With r2SCAN meta-GGA, we obtain for Cs2IrOCl5 [Cmcm, no. 63] a computed band gap of 1.50 eV.

Calculations on the (11-20) surface of Rb2YScS4 [P-3m1] (7.8 Å film) with HSE06 hybrid DFT yield a computed band gap of 3.31 eV.